Relaxed structures from a DFT study of Hf(CH3NCH2) adsorbed on Si-terminated HfSi(210) (axes b < c < a)

They can include metastable forms and reference structures, such as a clean host or a free molecule. Learned potentials proposed many of the starting structures, and made any amorphous part.

A slab (C2H5Hf25NSi24), relaxed in rev-vdW-DF2 with the first 20 atoms held:
57
Lattice="11.48 0 0 -4.7718 9.3161 0 0 0 25" pbc="T T F"
Si 0.788 1.233 6
Si 4.815 4.577 6
Si -1.598 5.891 6
Si 2.429 9.235 6
Hf 9.566 1.217 6.156
Hf 3.223 2.393 6.156
Hf 7.18 5.875 6.156
Hf 0.837 7.051 6.156
Hf 6.514 2.595 6.669
Hf 0.172 3.771 6.669
Hf 4.129 7.253 6.669
Hf -2.214 8.428 6.669
Si 4.923 0.411 6.825
Si 8.95 3.754 6.825
Si 2.537 5.069 6.825
Si 6.564 8.412 6.825
Si 2.329 3.303 8.543
Si 7.395 4.618 8.543
Si -0.057 7.961 8.543
Si 5.009 9.276 8.543
Hf 4.688 4.652 8.707
Hf 0.739 1.109 8.763
Hf -1.652 5.758 8.764
Hf 2.305 9.252 8.759
Hf 4.016 1.316 9.229
Hf 1.647 5.996 9.239
Hf 6.785 7.145 9.249
Si 6.473 2.501 9.311
Hf 9.197 2.483 9.263
Si 0.08 3.756 9.35
Si 4.066 7.189 9.416
Si -2.314 8.407 9.355
Si 4.896 3.311 10.98
Hf 2.235 3.337 11.197
Hf 7.309 4.5 11.239
Hf -0.148 7.983 11.189
Hf 4.987 9.204 11.198
Si -2.545 6.718 11.346
Si -0.14 2.072 11.354
Si 2.572 7.978 11.385
Hf 1.605 0.078 11.634
Hf 6.732 1.274 11.625
Hf -0.799 4.731 11.631
Hf 4.37 5.818 11.802
Si 1.571 5.855 12.04
Si 6.67 7.241 12.032
Si 9.046 2.538 12.097
Si 4.027 1.2 12.151
Hf 5.214 3.428 13.524
H 4.763 6.521 13.989
C 4.43 5.469 14.232
H 3.448 5.532 14.736
N 5.444 4.75 14.989
H 6.469 6.324 15.94
C 5.981 5.36 16.18
H 6.727 4.697 16.64
H 5.187 5.565 16.922

A slab (C2H5Hf25NSi24), relaxed in rev-vdW-DF2 with the first 20 atoms held:
57
Lattice="11.48 0 0 -4.7718 9.3161 0 0 0 25" pbc="T T F"
Si 0.788 1.233 6
Si 4.815 4.577 6
Si -1.598 5.891 6
Si 2.429 9.235 6
Hf 9.566 1.217 6.156
Hf 3.223 2.393 6.156
Hf 7.18 5.875 6.156
Hf 0.837 7.051 6.156
Hf 6.514 2.595 6.669
Hf 0.172 3.771 6.669
Hf 4.129 7.253 6.669
Hf -2.214 8.428 6.669
Si 4.923 0.411 6.825
Si 8.95 3.754 6.825
Si 2.537 5.069 6.825
Si 6.564 8.412 6.825
Si 2.329 3.303 8.543
Si 7.395 4.618 8.543
Si -0.057 7.961 8.543
Si 5.009 9.276 8.543
Hf 4.69 4.636 8.702
Hf 2.306 9.243 8.735
Hf 0.74 1.106 8.758
Hf -1.649 5.763 8.764
Hf 4.026 1.316 9.233
Hf 1.641 5.999 9.242
Hf 9.19 2.484 9.251
Si 0.08 3.761 9.349
Hf 6.788 7.144 9.25
Si 6.48 2.488 9.356
Si 4.071 7.181 9.383
Si -2.317 8.407 9.35
Si 4.909 3.306 11.001
Hf 2.241 3.352 11.21
Hf 7.312 4.51 11.225
Hf -0.168 7.984 11.189
Hf 4.979 9.199 11.2
Si -0.139 2.082 11.336
Si -2.565 6.718 11.354
Si 2.554 7.99 11.354
Hf 1.556 0.053 11.622
Hf -0.798 4.744 11.629
Hf 4.348 5.849 11.647
Hf 6.71 1.281 11.796
Si 9.072 2.56 12.039
Si 3.939 1.188 12.097
Si 1.594 5.863 12.064
Si 6.619 7.211 12.063
Hf 5.135 3.152 13.579
H 6.365 0.334 14.09
C 6.594 1.427 14.215
H 7.658 1.548 14.486
N 5.697 2.082 15.15
C 5.719 1.651 16.528
H 5.419 0.591 16.614
H 6.733 1.745 16.959
H 5.027 2.26 17.126

A slab (C2H5Hf25NSi24), relaxed in rev-vdW-DF2 with the first 20 atoms held:
57
Lattice="11.48 0 0 -4.7718 9.3161 0 0 0 25" pbc="T T F"
Si 0.788 1.233 6
Si 4.815 4.577 6
Si -1.598 5.891 6
Si 2.429 9.235 6
Hf 9.566 1.217 6.156
Hf 3.223 2.393 6.156
Hf 7.18 5.875 6.156
Hf 0.837 7.051 6.156
Hf 6.514 2.595 6.669
Hf 0.172 3.771 6.669
Hf 4.129 7.253 6.669
Hf -2.214 8.428 6.669
Si 4.923 0.411 6.825
Si 8.95 3.754 6.825
Si 2.537 5.069 6.825
Si 6.564 8.412 6.825
Si 2.329 3.303 8.543
Si 7.395 4.618 8.543
Si -0.057 7.961 8.543
Si 5.009 9.276 8.543
Hf 4.691 4.648 8.717
Hf 0.738 1.11 8.764
Hf -1.651 5.76 8.762
Hf 2.306 9.249 8.755
Hf 4.019 1.319 9.236
Hf 1.644 5.993 9.231
Hf 6.784 7.145 9.247
Si 6.473 2.502 9.308
Hf 9.198 2.482 9.263
Si 0.078 3.754 9.35
Si 4.069 7.183 9.424
Si -2.313 8.409 9.353
Si 4.895 3.312 11.01
Hf 2.233 3.331 11.192
Hf 7.313 4.495 11.23
Hf -0.148 7.983 11.189
Hf 4.984 9.208 11.2
Si -2.548 6.721 11.347
Si -0.14 2.072 11.362
Si 2.576 7.966 11.378
Hf 1.614 0.083 11.633
Hf 6.739 1.253 11.605
Hf -0.809 4.726 11.626
Hf 4.378 5.821 11.868
Si 1.561 5.857 12.018
Si 6.666 7.253 12.024
Si 9.031 2.537 12.105
Si 4.037 1.205 12.163
Hf 5.399 3.389 13.517
N 4.514 5.302 14.046
H 2.465 4.811 14.341
H 6.517 5.915 14.523
C 3.439 4.698 14.827
C 5.763 5.179 14.814
H 3.593 3.57 14.966
H 3.418 5.092 15.856
H 5.593 5.178 15.901
